Hf3GeN2 (P63/mmc) | PBEsol | density of states within about 0.4 eV of the Fermi level 0.304 states/eV per atom
Al1 Cu2 Ni1 (I-4m2), neutral Cu vacancy (site 1 of 2), simulation box of 32 atoms | PBEsol | density of states within about 0.4 eV of the Fermi level 0.411 states/eV per atom
NbVRu2 (P4/mmm), neutral Ru-on-V antisite, 32-atom cell | HSE12s | density of states within about 0.4 eV of the Fermi level 0.716 states/eV per atom
BaAu2AlSn (P4/nmm), neutral Sn vacancy, 30-atom cell | r2SCAN | density of states within about 0.4 eV of the Fermi level 0.448 states/eV per atom
Ca3 Ir2 Si4 (C2/m), neutral Ir-on-Ca antisite (15-fold site), simulation box of 27 atoms | PBEsol | density of states within about 0.4 eV of the Fermi level 0.416 states/eV per atom
4H-Ag (P63/mmc), W substituting for Ag (site 1 of 2), 1 in 36 | PBEsol (remark: doubtful) | density of states within about 0.4 eV of the Fermi level 0.347 states/eV per atom
Co4 Ge2 Hf3 Si2 (Immm), neutral Ge-on-Co antisite, simulation box of 33 atoms | r2SCAN | density of states within about 0.4 eV of the Fermi level 0.466 states/eV per atom
Ge1 Pt1 Si1 Zr2 (C2/m) | r²SCAN+rVV10 | density of states within about 0.4 eV of the Fermi level 0.434 states/eV per atom
Ag3 Ba4 Pd1 (Pmm2), In incorporated on the Pd sublattice, 1 out of 4 | r2SCAN | density of states within about 0.4 eV of the Fermi level 0.691 states/eV per atom
Au2 Pd3 Sn2 (C2/m), Cd incorporated on the Au sublattice, 1 out of 8 | r2SCAN | density of states within about 0.4 eV of the Fermi level 0.350 states/eV per atom
Cr1 Mo1 Nb1 Ta1 (F-43m), vanadium incorporated on the Mo sublattice, 1 out of 8 | HSE06 | density of states within about 0.4 eV of the Fermi level 0.801 states/eV per atom
BaAuZn2Ge (I4mm), In substituting for Au, 1 in 5 | PBEsol+D3(BJ) | density of states within about 0.4 eV of the Fermi level 0.378 states/eV per atom
Au4Zn3In (P4/mmm), neutral Zn vacancy (site 2 of 3), 32-atom cell | r²SCAN+D3(BJ)-ATM+SOC | density of states within about 0.4 eV of the Fermi level 0.259 states/eV per atom
C5 Ta2 W3 (P-6m2), Nb incorporated on the Ta sublattice, Nb doping level: 25% | HSE06 | density of states within about 0.4 eV of the Fermi level 0.325 states/eV per atom
Co2 Ir1 Ni1 (P4/mmm) | HSE06 | density of states within about 0.4 eV of the Fermi level 0.373 states/eV per atom | spin polarisation near the Fermi level -57.28 % | shear modulus (Hill average) 64.72 GPa | Young's modulus (Hill average) 174.0 GPa | elastic constant C11 251.2 GPa | elastic constant C12 118.0 GPa
Ca3 Ir1 Sn3 (C2/m) | HSE06 | density of states within about 0.4 eV of the Fermi level 0.336 states/eV per atom